When an I atom (in I3Ti; bonded to Ti, and to 3 Rh of the surface; one of 2 alike) of reacted TiI4 (split into I3Ti (on Rh) and I (on Rh)) on uncovered (111) face of rhodium (surface coverage 1.01 nm⁻²) is calculated with PBEsol ΔSCF on r2SCAN+rVV10 geometries (remark: not checked against measurements; other products may be lower), the core-level I 3d5/2 binding-energy shift (relative to I bonded to Ti in gaseous titanium tetraiodide, after adding the adsorbate-free surface's work function) is -1.02 eV.

We ran PBEsol ΔSCF on r2SCAN+rVV10 geometries on an I atom (bonded to 2 Zn of the surface) of reacted SiH2I2 (split into H2ISi (on O and Zn) and I (on Zn)) on clean (10-10) surface of wurtzite ZnO (surface coverage 0.75 nm⁻²) (remark: not checked against measurements; other products may be lower) and found that its I 3d5/2 BE shift (reference: I attached to Si in SiH2I2 vapor) is -1.66 eV.

When an I atom (in H2ISi; bonded to Si) of reacted SiH2I2 (split into FH2ISi (with F from the slab, with no bond to the surface) and I (on Ti)) on fluorinated anatase TiO2(101), with 5.2 terminal F and 5.2 bridging F per nm² (coverage 0.86 per nm²) is calculated with r2SCAN ΔSCF on r2SCAN+rVV10 geometries (remark: not checked against measurements; other products may be lower), the I 3d5/2 BE shift (reference: I attached to Si in SiH2I2 vapor) is -0.51 eV, the initial-state contribution to the I 3d5/2 core-level shift relative to I bonded to Si in gas-phase SiH2I2 is 0.35 eV and the core-hole screening part of the I 3d5/2 CLS relative to I bonded to Si in an isolated SiH2I2 molecule is -0.86 eV.